First-principles data

Calculations on tetragonal NiRhIr<sub>2</sub> (I-4m2) with r2SCAN+SOC yield a magnetocrystalline anisotropy energy per unit volume of 2.14 MJ/m³, an anisotropy energy E<sub>ani</sub> of 0.71 meV per magnetic atom, a magnetic anisotropy field H<sub>K</sub> of 21 T, a κ (magnetic hardness) of 6.25 and a theoretical (BH)_max of 14 kJ/m³.
Calculations on monoclinic MnNiAs<sub>4</sub> (P2/m) with r2SCAN+SOC yield a magnetocrystalline anisotropy energy per unit volume of 0.14 MJ/m³ and an anisotropy energy E<sub>ani</sub> of 0.088 meV per magnetic atom.
With r2SCAN+SOC, we obtain for orthorhombic V<sub>6</sub>FePt (Amm2) a magnetocrystalline anisotropy energy per unit volume of 0.60 MJ/m³ and an anisotropy energy E<sub>ani</sub> of 0.067 meV per magnetic atom.
Calculations on Nb4FeC2 (Cmcm) with r2SCAN+SOC yield a magnetocrystalline anisotropy energy per unit volume of 0.33 MJ/m³ and a magnetic anisotropy field H<sub>K</sub> of 4.0 T.